First-principles data

With GGA-PBE, we obtain for ZrCo3B3C in P63/m a maximum spin magnetic moment on a single atom of 0.000 μ_B. With GGA-PBEsol, we obtain for tetragonal Ba<sub>3</sub>Ru<sub>2</sub>O<sub>7</sub> in I4/mmm (uniaxially strained by +2% along [001], zero transverse strain) a spin polarization around the Fermi energy of -4.08 %, a strain energy E<sub>s</sub> of 2.767 meV/atom and a uniaxial stress (tension positive) of 3.737 GPa. With revPBE, we obtain for monoclinic VPtTe<sub>4</sub> in P2/m (uniaxially strained by -2.4% along [100]) a magnetization M of 0.28 μB/atom. Calculations on orthorhombic TiW<sub>7</sub> in Cmmm with r²SCAN yield a lattice parameter a of 3.167 angstrom, a cell parameter along the b axis of 4.491 angstrom, a c-axis lattice parameter of 17.91 angstrom, a D<sub>calc</sub> of 17.40 g/cm3 and a ⟨d<sub>NN</sub>⟩ of 2.736 angstrom. With GGA-PBEsol, we obtain for γ-titanium monohydride in P4<sub>2</sub>/mmc (-1.2% (001) biaxial strain) a mean atomic volume of 9.5 A^3/atom. Calculations on trigonal ZnIn<sub>6</sub>SnN<sub>8</sub> in P3m1 (same cell size and shape as ZnIn<sub>6</sub>GeN<sub>8</sub>) with LDA yield a computed bandgap of 0.00 eV. With HSE06@PBE, we obtain for SnSi3 in R3m a computed minimum direct band gap of 0.905 eV. With rev-vdW-DF2, we obtain for rhombohedral Si<sub>7</sub>C<sub>4</sub>Ge<sub>3</sub> in R3m (external pressure of 1.5 GPa) a volume strain ε<sub>V</sub> of -2.073 %. Calculations on tetragonal PbZn<sub>2</sub>PSb in P4mm (external pressure of 3 GPa) with LDA yield a computed bandgap of 0.00 eV. Calculations on orthorhombic HfSnS<sub>4</sub> in Cmmm (external pressure of 3 GPa) with GGA-PBEsol yield a lattice parameter a of 8.464 angstrom, a cell parameter along the b axis of 8.356 angstrom, a c-axis lattice parameter of 3.689 angstrom, a D<sub>calc</sub> of 5.415 g/cm3, a ⟨d<sub>NN</sub>⟩ of 2.480 angstrom and an average nearest-neighbor distance at the 6-coordinate Hf site of 2.485 angstrom. Calculations on tetragonal FeNi<sub>3</sub>GaAl<sub>3</sub> in P4mm with WC yield a mean atomic volume of 11.8 A^3/atom. Calculations on tetragonal TiVMnFe in P4mm with GGA-PBEsol yield a mean atomic volume of 11.9 A^3/atom. With MACE-MPA-0 (machine-learned potential), we obtain for GdCuAl3 in I4mm a mean atomic volume of 18.5 A^3/atom. In experiments on unstrained BeO (P63mc), the band gap is 10.5 eV. Calculations on wurtzite BeO in P63mc (+2.4% biaxial strain in the (10-10) plane) with HSE yield a computed minimum direct band gap of 8.981 eV. Calculations on rhombohedral ScGa<sub>2</sub>AlO<sub>6</sub> in R-3 (ordered R-3 structure with 100% unlike-atom pairs) with LDA (remark: doubtful: it includes the strain energy of another functional's geometry) yield an energy relative to the ordered R3 structure of 12.48 meV/atom. Calculations on hexagonal GeTiO<sub>4</sub> in P-6m2 with GGA-PBEsol (remark: doubtful) yield a computed bandgap of 4.00 eV.